First-principles data

PET-MAD-S 1.6 (machine-learned potential) gives Sn3Ge3S3Te2Se in Cm an E_form of -0.24 eV atom⁻¹.
SCAN+rVV10 predicts that MoNi4 in I4/m has an E_form of -0.03 eV atom⁻¹.
r²SCAN+SOC gives YScCu2Ga2 in P-3m1 an E_form of -0.59 eV atom⁻¹.
DFT-LDA predicts that LiHS in Ama2 has an E_form of -0.89 eV atom⁻¹. In experiments on LiHS (phase not stated), the formation enthalpy is -254.4 kJ/mol.
PBEsol+D3(BJ) predicts that CaAuAs in I4_1md (remark: doubtful: it includes the strain energy of another functional's geometry) has an E_form of -0.80 eV atom⁻¹.
GGA-PBEsol gives half-Heusler TiNiGe an E_form of -0.74 eV atom⁻¹.
r2SCAN meta-GGA predicts that CaRu2Al3 in P4/mmm has an E_form of -0.54 eV atom⁻¹.
PET-MAD-S 1.6 (machine-learned potential) predicts that ZrCu3 in P63/mmc has an E_form of -0.09 eV atom⁻¹.
rev-vdW-DF2 predicts that CsVSe3 in C2221 (remark: doubtful: it includes the strain energy of another functional's geometry) has an E_form of -0.91 eV atom⁻¹.
vdW-DF2 gives Nb2MoRu in P4/mmm an E_form of -0.26 eV atom⁻¹.
HSE06 hybrid DFT predicts that Li2MgIn in Fm-3m has an E_form of -0.26 eV atom⁻¹.
SCAN+rVV10 predicts that Sc3TaO in Pm-3m has an E_form of -1.16 eV atom⁻¹.
r2SCAN meta-GGA predicts that In6P4SbAs in Cm has an E_form of -0.32 eV atom⁻¹.
GGA-PBEsol gives ZrPd6In in P4/mmm an E_form of -0.70 eV atom⁻¹.
PET-OMat-S (machine-learned potential) predicts that ordered CdSe0.2Te0.8 in Imm2 has an E_form of -0.49 eV atom⁻¹.
GGA-PBEsol predicts that Li4ZnCuAl2 in Cmmm has an E_form of -0.10 eV atom⁻¹.
rev-vdW-DF2 predicts that Ta2RuAl3 in P6_3/mmc (remark: doubtful: it includes the strain energy of another functional's geometry) has an E_form of -0.41 eV atom⁻¹.
DFT-LDA predicts that MoPtS3Te in P3m1 (remark: doubtful: it includes the strain energy of another functional's geometry) has an E_form of -0.46 eV atom⁻¹.
r²SCAN+D3(BJ)-ATM gives LaSeO3Cl in P2_1/m an E_form of -2.21 eV atom⁻¹.
HSE06 hybrid DFT gives Mg2Ir2P in P4/mbm an E_form of -0.54 eV atom⁻¹.
r²SCAN+D3(BJ) gives InCl2Br in C2/m an E_form of -1.38 eV atom⁻¹.
DFT-LDA predicts that Au2CdSiSeTe3 in Cm has an E_form of -0.10 eV atom⁻¹.
GGA-PBEsol predicts that Ca4AsBiO in I4mm has an E_form of -1.67 eV atom⁻¹.
AM05 predicts that CuAl3P2Se2 in P-4m2 (remark: doubtful: it includes the strain energy of another functional's geometry) has an E_form of -0.55 eV atom⁻¹.